DFT results

A (110)-oriented surface of tetragonal PdCoFe$_2$ [P4/mmm, tetragonal] (t$_{film}$ = 3.8 Å) was studied in PBEsol, where its mean distance to the nearest neighbour equals 2.372 Å, its distance between the film's outermost nuclei equals 1.909 Å and its shortest distance between two atoms equals 2.297 Å. A (11$\bar{2}$0)-oriented surface of rhombohedral AlInZnO$_4$ [R3m, rhombohedral] (t$_{film}$ = 6.6 Å) was studied in PBE, where its mean distance to the nearest neighbour equals 1.917 Å, its distance between the film's outermost nuclei equals 5.250 Å and its shortest distance between two atoms equals 1.778 Å. Within PBEsol, a (110)-oriented surface of tetragonal AlGaN$_2$ [P4/mmm, tetragonal] (t$_{film}$ = 10.3 Å) is found to have a mean distance to the nearest neighbour of 2.048 Å, a distance between the film's outermost nuclei of 8.434 Å and a shortest distance between two atoms of 1.990 Å. Within PBE, a (110)-oriented surface of β-GaCo (t$_{film}$ = 6.1 Å) is found to have a mean distance to the nearest neighbour of 2.466 Å, a distance between the film's outermost nuclei of 4.395 Å and a shortest distance between two atoms of 2.420 Å.